DFT results

the Pt(111) surface at 1/4 monolayer chlorine coverage was studied in RPBE (remark: the clean slab's structure differs between functionals; the added element's arrangement is assumed), where its work function equals 5.5 eV.
Measurements on NiSi2 (Fm-3m) find a work function of 5.03 eV. The (100) facet of nickel disilicide (NiSi2) in Fm-3m, cubic (fluorite-type structure, 16.2 Å slab, stepped termination in a 5.38 × 5.38 Å cell) was studied in r²SCAN, where its work function equals 4.8 eV.
In the lab, the (311) surface of W (Im-3m) shows a work function of 4.5 eV (bcc, single crystal, (311) face, probe-hole field emission microscopy). Within LDA on rescaled PBEsol geometries, the (311) surface of W in Im-3m (unreconstructed, vicinal to (211)) (remark: not checked against measurements) is found to have a work function of 4.4 eV.
In the lab, CoSi2 (Fm-3m) shows a work function of 4.4 eV (approximate mid-value of reported values). Within r²SCAN, the (211) facet of cobalt disilicide (CoSi2) in Fm-3m, cubic (CaF2-type, 16.3 Å slab with each surface terminated by Co and Si, cut across a 1.08 Å interplanar gap, relaxed in a 1×1 surface unit cell) is found to have a work function of 4.8 eV.
Measurements on Ir (phase not stated) find a work function of 5.4 eV (value at 0 K, vacuum thermionic emission). The (430) facet of iridium (Ir) in Fm-3m, cubic (off-cut from (110), not reconstructed) was studied in RPBE on rescaled PBEsol geometries (remark: not checked against measurements), where its work function equals 4.8 eV.